First-principles data

r²SCAN+rVV10 shifted to the HSE06 gap gives Ba4CrAs4 [P42/nmc] a calculated optical absorption onset relative to Eg of 0.25 eV, a direct absorption edge (α = 10 μm⁻¹) of 1.17 eV, a coefficient of direct absorption for 589 nm light of 18 per μm and an ideal solar cell efficiency η (thickness L = 0.5 μm, direct absorption) of 15.7 %.
r²SCAN+rVV10 predicts that orthorhombic silver bismuth tin selenide (AgBiSnSe4) [Imma, No. 74] has a shear modulus of 12.4 GPa, an elastic modulus (E) of 34.7 GPa, a Poisson's ratio ν of 0.40, a crystal density of 6.45 g/cc, a bulk modulus −V(∂P/∂V) of 55.4 GPa and a universal elastic anisotropy index of 1.8.